Relaxed structures from a DFT study of S on Zn's site at the S core of the 30° Shockley partial in ZnS (F-43m)

They can include metastable forms and reference structures, such as a clean host or a free molecule. Learned potentials proposed many of the starting structures, and made any amorphous part.

The defect in the dipole's cell (S289Zn287, charge +1, net moment 1 μB), relaxed in r2SCAN:
576
Lattice="20.4859 -18.6917 0.9476 19.2474 18.6917 -1.1336 0 0 15.2456" pbc="T T T"
S 10.457 8.947 -0.546
Zn 12.671 9.692 -0.451
Zn 25.9 9.753 -0.523
S 12.694 12.049 -0.453
S 25.896 12.064 -0.485
S 14.916 5.814 -0.388
S 21.55 5.83 -0.357
Zn 17.114 6.585 -0.352
Zn 23.729 6.631 -0.418
S 17.103 8.925 -0.39
S 23.712 8.951 -0.438
Zn 19.303 9.708 -0.387
S 19.315 12.043 -0.37
Zn 14.913 12.802 -0.382
Zn 21.515 12.839 -0.398
Zn 21.606 3.503 -0.272
S 21.548 15.17 -0.332
Zn 17.181 15.936 -0.296
S 24.017 -0.401 -0.071
Zn 19.59 0.385 -0.093
Zn 26.147 0.439 -0.101
Zn 12.958 0.351 -0.024
S 22.004 -3.501 0.094
Zn 17.555 -2.726 0.088
Zn 24.196 -2.739 0.119
S 15.381 -3.513 0.155
S 28.75 -3.438 0.225
Zn 28.736 -5.824 0.315
S 13.272 -6.664 0.359
Zn 11.019 -2.713 0.397
Zn 30.991 -2.777 0.546
Zn 8.852 -5.853 0.551
S 8.841 -3.555 0.631
S 35.445 -3.542 0.633
Zn 4.505 -2.709 0.751
S 31.182 -0.401 0.815
S 37.778 -0.414 0.763
Zn 35.61 0.379 0.807
S 4.551 -0.378 0.884
Zn 9.098 0.346 0.854
Zn 2.398 0.42 0.933
S 35.752 2.707 0.987
Zn 4.826 3.533 1.113
Zn 31.472 3.594 1.117
S 9.323 2.688 1.245
S 31.451 5.887 1.183
Zn 29.253 0.623 1.322
Zn 7.108 6.635 1.281
S 29.255 2.868 1.353
S 11.559 5.775 1.423
Zn 27.02 6.681 1.359
S 27.013 8.984 1.37
Zn 24.81 12.865 1.429
Zn 11.566 3.392 1.47
S 24.851 5.854 1.484
Zn 13.765 6.554 1.502
Zn 20.432 6.607 1.548
S 13.776 8.911 1.461
S 20.414 8.938 1.517
Zn 15.984 9.684 1.511
Zn 22.606 9.734 1.473
S 16.008 12.03 1.524
S 22.612 12.06 1.498
Zn 18.217 12.814 1.539
S 16.12 2.711 1.618
S 22.73 2.717 1.642
Zn 18.304 3.489 1.643
Zn 24.881 3.54 1.562
S 18.243 5.823 1.559
S 18.261 15.153 1.604
Zn 20.471 15.958 1.583
S 20.72 -0.399 1.827
S 27.32 -0.384 1.833
Zn 16.306 0.38 1.815
Zn 22.884 0.394 1.816
S 14.155 -0.408 1.864
S 23.08 -15.94 2.039
S 18.682 -3.506 1.999
S 25.354 -3.484 2.044
Zn 20.865 -2.73 1.985
Zn 18.714 -15.176 2.063
S 18.769 -12.846 2.132
S 25.371 -12.815 2.136
Zn 20.977 -12.054 2.107
S 20.99 -9.718 2.125
Zn 23.196 -8.943 2.132
S 16.558 -6.62 2.142
S 23.186 -6.599 2.095
Zn 18.747 -5.835 2.089
Zn 25.389 -5.838 2.134
Zn 27.563 -2.751 2.093
Zn 14.259 -2.725 2.061
Zn 14.417 -12.051 2.214
S 14.399 -9.743 2.248
S 27.617 -9.703 2.21
Zn 16.591 -8.942 2.166
S 29.849 -6.596 2.24
S 12.123 -3.584 2.244
Zn 29.836 -8.966 2.294
Zn 12.159 -5.875 2.264
Zn 9.972 -8.947 2.39
S 9.958 -6.644 2.433
Zn 32.076 -5.879 2.396
S 32.114 -3.516 2.455
Zn 34.356 -2.772 2.542
Zn 7.793 -2.693 2.547
S 5.584 -3.508 2.636
S 7.836 -0.379 2.695
S 34.49 -0.425 2.706
Zn 32.358 0.423 2.743
Zn 38.873 0.393 2.684
S 1.31 -0.395 2.83
Zn 5.701 0.417 2.77
Zn 34.704 3.516 2.904
S 32.487 2.731 3.007
S 5.927 2.751 3.017
Zn 8.19 3.462 3.117
Zn 30.352 6.663 3.103
S 8.215 5.826 3.18
Zn 28.116 3.632 3.271
S 28.143 5.918 3.252
Zn 10.443 6.558 3.31
S 10.453 8.928 3.263
Zn 25.901 9.755 3.285
S 25.897 12.066 3.322
S 12.765 2.676 3.415
S 14.908 5.808 3.419
Zn 23.731 6.633 3.393
S 17.099 8.923 3.42
S 23.713 8.953 3.374
Zn 12.667 9.682 3.358
Zn 19.3 9.707 3.422
S 12.691 12.04 3.358
S 19.315 12.043 3.441
Zn 14.91 12.798 3.429
Zn 21.516 12.84 3.409
S 26.004 2.744 3.473
Zn 14.955 3.463 3.499
Zn 21.61 3.506 3.541
S 21.553 5.832 3.455
Zn 17.108 6.582 3.455
S 21.554 15.172 3.477
Zn 17.181 15.934 3.518
S 19.438 2.715 3.561
S 10.953 -0.55 3.747
S 17.44 -0.4 3.733
S 24.015 -0.401 3.739
Zn 19.605 0.387 3.722
Zn 26.145 0.439 3.71
Zn 13.002 0.348 3.768
Zn 21.994 -15.163 3.947
S 22.001 -3.5 3.904
Zn 17.56 -2.727 3.899
Zn 24.193 -2.738 3.93
S 19.781 -15.965 3.967
S 22.062 -12.827 4.015
Zn 17.689 -12.057 4.045
Zn 24.275 -12.047 4.038
S 24.301 -9.702 4.047
Zn 19.886 -8.944 4.031
S 19.862 -6.611 3.998
Zn 15.445 -5.839 4.049
Zn 22.058 -5.839 3.994
S 15.389 -3.52 3.966
S 28.749 -3.438 4.037
S 15.485 -12.857 4.109
S 17.687 -9.73 4.068
Zn 26.512 -8.935 4.105
S 26.522 -6.578 4.055
Zn 28.735 -5.824 4.128
Zn 13.293 -8.968 4.159
S 13.271 -6.663 4.155
Zn 11.038 -2.75 4.186
S 11.086 -9.727 4.277
Zn 8.854 -5.856 4.349
S 8.845 -3.555 4.424
S 35.444 -3.546 4.445
Zn 30.99 -2.778 4.358
Zn 4.511 -2.712 4.55
S 31.181 -0.401 4.627
S 37.782 -0.416 4.587
Zn 9.091 0.351 4.639
Zn 35.612 0.378 4.625
S 4.586 -0.377 4.673
Zn 2.421 0.413 4.734
S 35.753 2.707 4.802
Zn 4.828 3.527 4.915
Zn 31.471 3.594 4.929
S 9.316 2.685 5.038
S 31.449 5.888 4.996
Zn 29.252 0.623 5.133
Zn 7.115 6.61 5.072
S 29.255 2.867 5.164
S 11.557 5.767 5.234
Zn 27.019 6.676 5.169
S 27.012 8.979 5.179
Zn 24.807 12.854 5.236
Zn 11.568 3.387 5.266
S 24.85 5.852 5.296
Zn 13.764 6.55 5.312
S 13.774 8.907 5.272
S 20.41 8.936 5.327
Zn 15.982 9.682 5.322
Zn 22.603 9.731 5.283
S 16.008 12.028 5.335
S 22.609 12.058 5.308
Zn 18.217 12.814 5.349
S 16.116 2.708 5.427
Zn 24.881 3.538 5.374
S 18.238 5.822 5.368
Zn 20.428 6.605 5.358
S 18.267 15.154 5.416
Zn 20.478 15.958 5.392
S 22.73 2.716 5.456
Zn 18.301 3.488 5.452
S 20.722 -0.4 5.645
S 27.319 -0.384 5.644
Zn 16.325 0.378 5.627
Zn 22.887 0.393 5.63
S 14.178 -0.418 5.677
S 23.086 -15.945 5.847
S 18.683 -3.507 5.813
Zn 20.867 -2.731 5.798
Zn 18.714 -15.177 5.882
S 18.767 -12.846 5.947
S 25.374 -12.824 5.943
Zn 20.974 -12.055 5.925
S 20.987 -9.718 5.939
Zn 23.192 -8.942 5.949
S 23.183 -6.598 5.908
Zn 18.746 -5.836 5.901
Zn 25.385 -5.836 5.948
S 25.352 -3.482 5.855
Zn 27.561 -2.751 5.905
Zn 14.271 -2.736 5.868
Zn 14.416 -12.053 6.024
S 27.619 -9.723 6.014
Zn 16.59 -8.944 5.977
S 16.557 -6.621 5.954
S 29.848 -6.605 6.05
S 12.137 -3.609 6.049
S 14.397 -9.744 6.056
Zn 29.836 -8.976 6.102
Zn 12.168 -5.9 6.067
Zn 9.974 -8.965 6.194
S 9.963 -6.661 6.228
Zn 32.074 -5.884 6.206
S 32.112 -3.521 6.266
Zn 7.792 -2.729 6.334
S 5.582 -3.513 6.444
Zn 34.354 -2.776 6.353
S 7.828 -0.4 6.461
S 34.487 -0.427 6.517
Zn 38.899 0.389 6.499
S 1.347 -0.394 6.648
Zn 5.693 0.427 6.569
Zn 32.356 0.423 6.555
Zn 34.702 3.517 6.716
S 5.933 2.749 6.824
S 32.486 2.731 6.819
Zn 8.188 3.479 6.919
Zn 30.35 6.664 6.917
S 8.218 5.829 6.986
Zn 28.116 3.631 7.082
S 28.141 5.917 7.064
Zn 10.448 6.557 7.122
S 10.454 8.925 7.074
Zn 25.896 9.74 7.094
S 25.891 12.053 7.131
S 12.757 2.673 7.223
S 14.904 5.804 7.231
Zn 23.727 6.626 7.204
S 17.097 8.92 7.231
S 23.707 8.946 7.184
Zn 12.668 9.68 7.17
Zn 19.297 9.705 7.233
S 12.691 12.038 7.169
Zn 14.911 12.796 7.24
Zn 21.514 12.836 7.219
S 26.004 2.743 7.285
Zn 14.954 3.461 7.307
S 21.548 5.828 7.266
Zn 17.105 6.58 7.266
S 19.313 12.041 7.252
S 21.557 15.171 7.289
Zn 17.182 15.933 7.327
S 19.431 2.711 7.373
Zn 21.605 3.502 7.353
Zn 13.027 0.355 7.55
Zn 19.602 0.384 7.539
Zn 26.146 0.438 7.522
S 10.993 -0.59 7.619
S 17.433 -0.403 7.557
S 24.016 -0.401 7.553
S 22.001 -3.501 7.717
Zn 17.564 -2.73 7.713
Zn 24.194 -2.739 7.743
S 19.794 -15.968 7.78
Zn 22.01 -15.171 7.764
S 22.067 -12.834 7.827
Zn 19.883 -8.944 7.844
S 19.861 -6.611 7.81
Zn 22.057 -5.839 7.806
S 15.39 -3.523 7.782
S 28.748 -3.441 7.847
S 15.482 -12.856 7.922
Zn 17.685 -12.057 7.858
Zn 24.282 -12.058 7.851
S 17.684 -9.73 7.88
S 24.303 -9.711 7.857
Zn 26.515 -8.945 7.909
S 26.522 -6.586 7.863
Zn 15.447 -5.845 7.863
Zn 28.734 -5.827 7.937
Zn 13.294 -8.983 7.97
S 13.273 -6.677 7.966
Zn 11.049 -2.815 7.975
S 11.081 -9.725 8.093
Zn 8.86 -5.915 8.145
S 8.857 -3.608 8.199
Zn 30.989 -2.779 8.168
S 35.445 -3.548 8.256
Zn 9.107 0.423 8.262
Zn 4.513 -2.724 8.359
S 31.179 -0.402 8.437
S 37.782 -0.417 8.39
Zn 35.613 0.379 8.432
S 4.654 -0.384 8.513
Zn 2.462 0.405 8.559
S 35.755 2.707 8.611
Zn 4.859 3.515 8.747
Zn 31.47 3.594 8.741
S 9.301 2.678 8.849
S 31.448 5.888 8.808
Zn 29.251 0.623 8.945
Zn 7.121 6.613 8.888
S 29.254 2.867 8.976
S 11.553 5.763 9.049
Zn 27.018 6.674 8.981
S 27.008 8.978 8.992
Zn 11.56 3.387 9.076
S 24.848 5.85 9.107
Zn 13.762 6.548 9.126
S 13.774 8.905 9.084
S 20.405 8.929 9.138
Zn 15.982 9.68 9.135
Zn 22.598 9.718 9.096
S 16.008 12.027 9.146
S 22.596 12.045 9.121
Zn 24.792 12.818 9.05
S 16.101 2.7 9.241
Zn 24.88 3.537 9.185
S 18.233 5.815 9.179
Zn 20.424 6.599 9.169
Zn 18.216 12.812 9.162
S 18.266 15.152 9.226
Zn 20.476 15.955 9.206
S 22.729 2.715 9.267
Zn 18.291 3.481 9.265
Zn 16.309 0.371 9.449
Zn 22.887 0.392 9.443
S 14.144 -0.424 9.502
S 20.723 -0.402 9.459
S 27.319 -0.385 9.456
S 18.684 -3.509 9.627
Zn 20.868 -2.732 9.611
S 23.112 -15.952 9.664
Zn 18.716 -15.177 9.69
Zn 20.975 -12.055 9.734
S 20.988 -9.719 9.749
S 23.184 -6.6 9.718
Zn 18.746 -5.838 9.714
S 25.353 -3.486 9.666
Zn 14.284 -2.75 9.688
Zn 27.562 -2.753 9.716
S 18.767 -12.847 9.757
S 25.383 -12.834 9.757
Zn 14.414 -12.052 9.838
S 27.62 -9.721 9.821
Zn 16.588 -8.946 9.791
Zn 23.193 -8.944 9.758
S 16.556 -6.623 9.769
Zn 25.387 -5.84 9.757
S 14.394 -9.743 9.872
Zn 29.836 -8.973 9.913
S 29.848 -6.602 9.859
Zn 12.17 -5.945 9.882
S 12.145 -3.646 9.855
Zn 9.968 -8.962 10.015
Zn 32.074 -5.882 10.016
S 9.95 -6.653 10.06
S 32.113 -3.519 10.076
Zn 7.788 -2.948 10.132
S 7.885 -0.555 10.116
Zn 34.354 -2.774 10.163
S 5.556 -3.545 10.26
S 34.487 -0.426 10.325
Zn 38.893 0.391 10.3
S 1.337 -0.397 10.442
Zn 32.356 0.423 10.364
Zn 5.694 0.443 10.453
Zn 34.702 3.516 10.526
S 32.486 2.731 10.63
S 5.989 2.736 10.652
Zn 30.349 6.665 10.729
Zn 8.271 3.47 10.832
S 8.224 5.839 10.792
Zn 28.115 3.632 10.894
S 28.141 5.918 10.876
Zn 10.449 6.57 10.943
S 10.457 8.938 10.883
Zn 25.896 9.74 10.91
S 25.886 12.053 10.949
S 14.905 5.805 11.044
Zn 23.727 6.626 11.016
S 17.099 8.919 11.043
S 23.707 8.946 10.996
Zn 12.67 9.689 10.982
Zn 19.298 9.703 11.046
S 12.693 12.045 10.979
Zn 21.513 12.834 11.038
S 10.954 -0.737 11.107
S 12.724 2.695 11.059
S 26.003 2.742 11.096
Zn 14.945 3.463 11.126
S 21.547 5.827 11.077
Zn 17.107 6.578 11.078
S 19.313 12.04 11.064
Zn 14.912 12.8 11.051
S 21.553 15.168 11.101
Zn 17.182 15.935 11.138
S 19.429 2.71 11.183
Zn 21.604 3.501 11.163
Zn 19.598 0.384 11.35
Zn 26.146 0.438 11.334
S 17.429 -0.405 11.367
S 24.017 -0.403 11.365
Zn 13.046 0.428 11.382
S 22.003 -3.502 11.529
Zn 17.566 -2.732 11.526
S 19.795 -15.967 11.587
Zn 22.011 -15.17 11.569
S 22.07 -12.833 11.634
S 19.862 -6.612 11.622
Zn 22.058 -5.84 11.617
S 15.391 -3.526 11.598
Zn 24.195 -2.74 11.554
S 15.483 -12.856 11.733
Zn 17.686 -12.057 11.669
Zn 24.285 -12.054 11.659
S 17.685 -9.73 11.692
S 24.305 -9.709 11.665
Zn 19.884 -8.945 11.654
Zn 26.519 -8.945 11.721
S 26.523 -6.585 11.674
Zn 15.446 -5.849 11.678
Zn 28.736 -5.826 11.748
S 28.749 -3.44 11.658
S 9.188 0.052 11.684
Zn 13.293 -8.979 11.79
S 13.27 -6.672 11.793
Zn 11.022 -2.991 11.799
S 11.081 -9.724 11.907
Zn 8.843 -5.891 11.992
Zn 30.99 -2.778 11.979
S 8.806 -3.57 12.084
S 35.445 -3.544 12.066
Zn 4.511 -2.725 12.197
S 31.18 -0.401 12.248
S 37.781 -0.415 12.195
Zn 35.611 0.379 12.24
S 4.607 -0.389 12.311
Zn 2.433 0.411 12.355
S 35.754 2.707 12.421
Zn 4.855 3.518 12.555
Zn 31.471 3.595 12.552
S 31.449 5.889 12.619
Zn 7.13 6.612 12.7
Zn 29.252 0.624 12.756
S 9.366 2.855 12.756
S 29.254 2.868 12.787
Zn 27.019 6.678 12.794
S 27.011 8.981 12.806
S 11.59 5.837 12.864
S 24.85 5.852 12.919
Zn 13.791 6.585 12.943
S 13.788 8.935 12.896
Zn 15.995 9.695 12.946
Zn 22.601 9.726 12.909
S 22.605 12.052 12.934
Zn 24.802 12.849 12.872
S 16.103 2.705 13.049
Zn 11.563 3.468 12.956
Zn 24.88 3.538 12.997
S 18.236 5.817 12.991
Zn 20.426 6.602 12.981
S 20.409 8.933 12.951
S 16.013 12.038 12.958
Zn 18.221 12.818 12.974
S 18.265 15.157 13.037
Zn 20.475 15.96 13.018
S 22.729 2.715 13.077
Zn 18.292 3.483 13.075
Zn 16.28 0.374 13.244
S 14.108 -0.41 13.285
S 20.722 -0.401 13.267
S 27.32 -0.384 13.267
Zn 22.886 0.393 13.253
S 18.684 -3.509 13.439
Zn 20.868 -2.732 13.422
S 23.105 -15.948 13.468
Zn 18.716 -15.177 13.498
Zn 20.976 -12.055 13.542
S 23.186 -6.6 13.529
Zn 18.747 -5.838 13.526
S 25.354 -3.485 13.478
Zn 27.563 -2.752 13.527
Zn 14.26 -2.737 13.488
S 18.769 -12.846 13.566
S 25.386 -12.828 13.56
Zn 14.415 -12.052 13.65
S 20.99 -9.719 13.558
S 27.623 -9.719 13.634
Zn 16.59 -8.944 13.603
Zn 23.196 -8.943 13.567
S 16.558 -6.622 13.582
Zn 25.389 -5.839 13.568
S 14.397 -9.743 13.686
Zn 29.838 -8.969 13.725
S 29.849 -6.598 13.671
Zn 12.166 -5.904 13.711
S 12.127 -3.606 13.701
Zn 9.97 -8.954 13.827
Zn 32.076 -5.88 13.829
S 9.956 -6.647 13.875
S 32.113 -3.517 13.888
Zn 34.355 -2.773 13.974
Zn 7.756 -2.66 14.044
S 5.57 -3.526 14.08
S 34.488 -0.425 14.136
Zn 38.884 0.392 14.109
S 1.326 -0.392 14.25
S 7.764 -0.389 14.227
Zn 32.356 0.423 14.175
Zn 5.676 0.436 14.258
Zn 34.703 3.516 14.336
S 32.487 2.731 14.44
S 5.935 2.767 14.468
Zn 30.351 6.668 14.54
Zn 8.206 3.516 14.591
S 8.21 5.877 14.638
Zn 28.117 3.633 14.706
S 28.142 5.919 14.688
Zn 10.445 6.578 14.751
S 12.771 2.687 14.862
S 26.004 2.744 14.907
Zn 14.957 3.468 14.944
S 19.432 2.713 14.992
S 10.914 -0.544 15.067
S 17.418 -0.4 15.161
S 19.789 -15.966 15.397
Zn 22.005 -15.167 15.375
S 22.069 -12.83 15.443
S 19.864 -6.612 15.433
Zn 22.06 -5.84 15.428
S 15.485 -12.857 15.544
Zn 17.688 -12.057 15.479
Zn 24.287 -12.054 15.465
S 17.687 -9.73 15.503
S 24.306 -9.707 15.476
Zn 19.887 -8.945 15.465
Zn 26.519 -8.943 15.531
S 26.524 -6.583 15.486
Zn 15.444 -5.834 15.487
Zn 13.293 -8.97 15.6
S 11.083 -9.721 15.717
